Compound	Symmetry	System	Method	Remark	Result
ZrN (zirconium nitride)	Fm$\bar{3}$m	Y substitutional on Zr, rich limits set by the pure elements or spontaneous vacancies, ignoring other compounds	r2SCAN	not checked against measurements	solution energy of Y under Zr-rich conditions, relative to bulk Y -0.37 eV; solution energy of Y under N-rich conditions, relative to bulk Y -2.59 eV
initially bare Cu(111), then modified (added S: 13.7 per nm²)	-	recoil ejection of S from the surface, kick along the outward normal to the S atom, which has 4 S-Cu bonds to the surface and is outermost, 0.66 nm² cell at 0 K	r2SCAN	-	mean length of its S-Cu bonds to the surface before the kick 2.23 Å; Bader charge on the kicked S atom before the kick -0.69 e; average Bader charge on the bonded Cu neighbours prior to recoil 0.38 e
Pd$_2$Si (palladium silicide)	P$\bar{6}$2m	bound He–vacancy pair, with the vacancy on the Si site,, the lowest of the inequivalent Si sites	PBEsol on rescaled r2SCAN geometries	not checked against measurements	common logarithm of the vacancy content per matrix atom that puts half of the He in He–vacancy complexes at 100 °C -18.5; common logarithm of the vacancy content per matrix atom that puts half of the He in He–vacancy complexes at 400 °C -10.7; common logarithm of the vacancy content per matrix atom that puts half of the He in He–vacancy complexes at 800 °C -7.1
amorphous multicomponent oxide with In, Ga and Zn cations in a mole ratio of 3:2:1	-	Ga atom (bonded to 4 O; 3.30 Å from the defect) at interstitial H (charge -1; as a hydroxyl; nearest metals Ga at 2.6 Å, Ga at 2.6 Å, In at 2.6 Å, Ga at 2.6 Å and In at 2.7 Å)	r2SCAN	such values missed their lab check; a learned potential made the glass; it may ionize in a larger cell; metals trap two of the electrons, and in HSE06 such forms are almost never as stable as charge +1	⁷¹Ga quadrupole coupling constant (C_Q) -19.5 MHz; electric-field-gradient (EFG) asymmetry η 0.80
amorphous multicomponent oxide with In, Ga and Zn cations in a mole ratio of 1:4:1	-	O atom (neighbours Ga at 1.85 Å (which has 4 O), Ga at 1.91 Å (4 O), Ga at 2.05 Å (4 O); 2.38 Å from the defect) at an O vacancy holding two H (charge 0; as two H on metals; the missing O was bonded to 3 Ga and 1 Zn; nearest metals Ga at 1.7 Å, Ga at 2.0 Å, Ga at 2.4 Å, Zn at 2.7 Å and Ga at 3.5 Å)	HSE06 on r2SCAN geometries	such values missed their lab check; a learned potential made the glass	nuclear quadrupole coupling constant C_Q of ¹⁷O 6.54 MHz; electric-field-gradient (EFG) asymmetry η 0.59
splitting of surface-bound Si$_3$H$_8$ into adsorbed SiH$_3$SiH$_2$SiH$_2$ and one hydrogen adatom on the silicon-terminated (112) face of tetragonal MoSi$_2$ precovered with 8.1 chlorine atoms per square nanometer	-	1.24 nm² cell	harmonic transition-state theory on rev-vdW-DF2	this method missed its lab check on clean surfaces' barriers; the surface itself rearranges; the layer has a lower arrangement that the search missed; the layer rearranges into a higher form than its reference, and a lower one may exist; may include a further rebuilding of the surface	log10(k$_f$/s⁻¹) at 200 °C -4.0; log10(k$_f$/s⁻¹) at 300 °C -1.2; log10(k$_f$/s⁻¹) at 400 °C 0.8
the reaction Zr(CH3NCH2)(N(CH3)2)3* → Zr(N(CH3)2)3* + CH3NCH2* on Al-terminated D023-ZrAl3(110)	-	-	r2SCAN+rVV10//rev-vdW-DF2	this method puts whole depositions too far uphill	reaction energy relative to isolated adsorbed species, without coadsorbate interactions 0.17 eV
WC (tungsten carbide)	P$\bar{6}$m2	Be at an interstitial site	r2SCAN	not checked against measurements	E$_{sol}$(Be) vs. bulk Be 0.67 eV
gaseous Mo(CH3N(CH3)NH)F4	-	-	ωB97M-V//ωB97X-D3(BJ)	-	lowest-energy spin multiplicity 2
In$_{0.5}$Ga$_{0.5}$As (110) surface, bare before adsorption, with 4.1 × 10¹⁴ Cl atoms/cm² adsorbed	-	reaction 1/2 Cl2(g) → Cl(surface), 1.46 nm² cell	RPBE//r2SCAN+rVV10	r2SCAN+rVV10 missed its lab check on metals; a rebuilt layer, which a real surface needn't reach; the alloy is an ordered stand-in	average reaction energy from zero to this coverage -1.46 eV; avg. reaction energy, initial coverage 2.7 nm⁻², final coverage as stated -1.23 eV
baddeleyite (zirconia)	-	Si substitutional on Zr complexed with H at an interstitial site, charge 0, spin 1/2, about C1 symmetry, nucleus: O with 3 Zr at 2.10 to 2.20 Å, 2.63 Å from the atom with the most spin	r2SCAN on HSE06 geometries	this charge is never the stable one; in a test radical the isotropic part was over 25% off the all-electron value	¹⁷O A$_{iso}$ -23.3 MHz; axial component of the ¹⁷O hyperfine tensor, (A∥ − A$_{iso}$)/2 -4.11 MHz
reaction Ti(CH3CH(CH3)O)3* → TiO(CH3CH(CH3)O)2* + CH3CHCH3* on N/Ti-terminated TiN(100)	-	-	harmonic transition-state theory on rev-vdW-DF2	this method missed its lab check on barriers	log10(k$_f$/s⁻¹) at 200 °C 4.4; log10(k$_f$/s⁻¹) at 300 °C 5.9; log10(k$_f$/s⁻¹) at 400 °C 7.0; log10(k$_{rev}$/s⁻¹) at 300 °C, per site at unit coverages 0.5
one Cd atom on free-standing monolayer 1H-MoTe2 with one Mo vacancy	-	-	HSE06+rVV10 on r2SCAN+rVV10 geometries	not checked against measurements; assumes that the spin changes freely	ΔE‡ for passage through the sheet from the most stable site 1.83 eV
Ru (ruthenium)	P6$_3$/mmc	Mo randomly substituted for Ru, 12.0 per 100 lattice sites	r2SCAN on PBEsol geometries	-	density of states at the Fermi level 0.75 states/(eV atom)
clean Ta(110)	-	O atom (in CO; bonded to C, and to 2 Ta of the surface) of the adsorbed product of the step Mo(CO)6 → Mo(CO)5* + CO*, coverage 0.81 per nm²	r2SCAN+rVV10	the product may have lower forms	oxygen–carbon bond length 1.36 Å; length of the shortest bond from oxygen to surface tantalum 2.16 Å; longest O–Ta bond length to the surface 2.19 Å; z − z(top heavy atom of the adsorbate-free surface) 1.6 Å
α-Al$_2$O$_3$ (surface orientation (1$\bar{1}$02), no adsorbates)	-	ordered monolayer of the carboxylic acid C9H18O2 (R-COOH → RCOO* + H*, R = octyl, H* on a surface anion)	r2SCAN+rVV10 on rev-vdW-DF2 geometries	not checked against measurements; a small difference, which magnifies errors	differential reaction energy per molecule from 2.74 to 4.11 molecules/nm² (negative = favorable) -4.1 eV
Pt/Hf(0001) (single adatom, B step, triangular microfacet)	-	-	PBEsol	-	closest Hf contact distance at the base of the step 2.55 Å; absolute Hirshfeld spin magnetic moment at the base of the step 0.00 μB
amorphous tin zinc oxide (Sn:Zn = 1:1 in atomic ratio) with interstitial hydrogen	-	mean over sites	HSE06	a learned potential made the glass; not checked against measurements	minimum one-hop energy barrier, proton to another O atom, q = +1 0.69 eV
reaction chd* → cyclo[CH2CHCHCHCHCH]* + H* on Rh(111) precovered with 1.3 hfac per nm²	-	1.57 nm² cell, chd: 1,3-cyclohexadiene, hfac: hexafluoroacetylacetonate	RPBE//rev-vdW-DF2	any barrier to entering the layer is left out	E$_{TS}$ relative to the gas-phase reactant -0.44 eV
surface reaction ScCl$_3$(ads) → ScCl$_2$(ads) + Cl(ads) on Al/Sc-terminated Al$_3$Sc(111) initially covered with CH$_3$ at 8.6 per nm²	-	1.16 nm² cell	harmonic transition-state theory on optB88-vdW//rev-vdW-DF2	the same calculation in rev-vdW-DF2 missed its lab check on clean surfaces' barriers; the layer rearranges into a higher form than its reference, and a lower one may exist; only an estimate, as no saddle converged; may be too fast, as any rise to the separated fragments isn't counted	log10(k$_f$/s⁻¹) at 200 °C -6.9; log10(k$_f$/s⁻¹) at 300 °C -3.6; log10(k$_f$/s⁻¹) at 400 °C -1.3
amorphous multicomponent oxide with In, Ga and Zn cations in a mole ratio of 2:3:1	-	In atom (bonded to 6 O at 2.13 to 2.37 Å), defect-free, quenched sample 8	r2SCAN with semicore states	such values missed their lab check, which had only other elements; a learned potential made the glass	¹¹⁵In NQCC (C_Q) 177 MHz
the reaction Co(CO)3(NO)* → Co(CO)3* + NO* on Co/Si-terminated CoSi2(110)	-	-	harmonic transition-state theory on optB88-vdW//rev-vdW-DF2	the same calculation in rev-vdW-DF2 missed its lab check on barriers; the saddle has no imaginary mode on a rigid slab; it probably has a faster way to split	log10(k$_{rev}$/s⁻¹) at 300 °C, per site at unit coverages 8.2; base-10 logarithm of the reactive sticking coefficient at 300 °C 0.0
W(110)–amorphous SiO$_2$–W(110) junction with O added at an areal density of 1.8 nm⁻²	-	O atom (bonded to 1 Si at 1.58 Å and 1 Al at 1.74 Å with an angle of 142°; bonded to the added Al; 3.6 Å into the amorphous SiO2 from the electrode's outer plane) at Al on Si's site (3.0 Å into the amorphous SiO2 from the electrode's outer plane) in a stack	LAK ΔSCF on r2SCAN geometries	atoms' shifts narrowly missed their lab check; one small model of the interface; the stack has a lower, rebuilt form; includes a wider rearrangement of the stack; the oxide's binding energies are probably too high	Fermi-level-referenced O 1s binding energy (calibrated with one measured line) 531.57 eV
BN (boron nitride)	F$\bar{4}$3m	N-site vacancy complexed with H at an interstitial site, charge +1, spin 1/2, about C3v symmetry, nucleus: N with 4 B at 1.49 to 1.58 Å, 2.98 Å from the atom with the most spin, mean of 3 alike	r2SCAN on HSE06 geometries	-	¹⁴N quadrupole coupling constant e²qQ/h -0.34 MHz; net unpaired spin inside the atomic Voronoi polyhedron 0.020 electrons
wurtzite GaN	P63mc	Sn on Ga's site next to a vacancy of Ga, charge 0, spin 1, about Cs symmetry, nucleus: Ga with 4 N at 1.88 to 1.97 Å, 3.86 Å from the atom with the most spin	r2SCAN on HSE06 geometries	-	⁶⁹Ga quadrupole coupling constant -21.1 MHz; net unpaired spin inside the atomic Voronoi polyhedron -0.002 electrons
Cl/Ge(110)	-	neutral Se atom on Ge's site, 1.36 nm² cell	HSE06-D3(BJ)//r2SCAN+rVV10	r2SCAN+rVV10 missed its lab check; includes a rearrangement of the surface; includes the strain of a crowded layer	ΔE$_{seg}$ from layer 6 to layer 3, negative when the atom prefers layer 3 -0.28 eV
hafnon (hafnium silicate)	-	Na substitutional on Si, in the growth that favours it most, with chemical potentials relative to the elements of -2.61 eV for Na and -7.1 eV for Si	r2SCAN with HSE06 band edges	not converged with the cell's size; not checked against measurements	E$_{form}$ at the VBM (q = +3) 3.23 eV; E$_{form}$ at the VBM (q = +2) 4.11 eV; E$_{form}$ at the VBM (q = +1) 5.35 eV; E$_{form}$ at the VBM (q = 0) 7.08 eV; E$_{form}$ at the VBM (q = -1) 9.70 eV; E$_{form}$ at the VBM (q = -2) 11.95 eV
intermediate in the gas-phase reaction ZrF$_4$ + SiHCl$_3$ → Zr(SiCl$_3$)F$_3$ + HF	-	singlet, whose only reacting bonds are the old Zr-F and the new H-F	PBE0-D3(BJ)//ωB97X-D3(BJ)	not checked against measurements	enthalpy minus the summed enthalpies of the isolated reactants, all at 298 K 165.8 kJ/mol
bare AlN(10-10)	-	C atom (bonded to H, 2 C and Ru; one of 5 alike) of adsorbed RuCp2 (with a ligand detached from its metal), coverage 1.08 per nm²	r2SCAN+rVV10	partly dissociated, with a bond stretched by over 18%	carbon–hydrogen bond length 1.08 Å; carbon–carbon bond length 1.43 Å; carbon–ruthenium bond length 2.14 Å; z − z(top heavy atom of the adsorbate-free surface) 3.8 Å
amorphous In-Ga oxide (In:Ga = 2:1)	-	O atom (bonded to 2 In and 1 Ga; to 3 In and 1 Ga without the defect; 3.52 Å from the defect) at interstitial H (charge -1; as a hydroxyl; nearest metals Ga at 2.3 Å, In at 2.4 Å, In at 2.5 Å, In at 2.7 Å and In at 2.8 Å)	LAK on r2SCAN geometries	such values missed their lab check; a learned potential made the glass; it may ionize in a larger cell; metals trap two of the electrons, and in HSE06 such forms are almost never as stable as charge +1	nuclear quadrupole coupling constant C_Q of ¹⁷O 4.63 MHz
amorphous Ga2O3	-	O atom (neighbours Ga at 1.86 Å (which has 4 O), Ga at 1.92 Å (5 O), Ga at 1.98 Å (6 O)), defect-free, quenched sample 8, 1 eV broadening, energy scale calibrated to ZnO's measured peak	LAK with a full core hole on r2SCAN geometries	not checked against measurements; a learned potential made the glass	X-ray absorption cross-section σ at O K-edge peak 1 of 2 1.24 Mb; σ$_{abs}$ at O K-edge peak 2 of 2 0.87 Mb
pristine β-Si$_3$N$_4$(0001)	-	surface N atom (bonded to 2 Si, and to Mg of the adsorbate; 0.3 Å below the adsorbate-free surface's top heavy atom; one of 2 alike) beside reacted MgCp2 (split into C5H5Mg (on N and Si) and C5H5 (on Si)), coverage 0.67 per nm²	r2SCAN+rVV10	the surface is metastable, as it has a lower form; other products may be lower	smallest bond length d(N–Si) 1.67 Å; maximum bond distance r$_{max}$(N–Si) 1.69 Å; N–Mg(ads) bond length 2.06 Å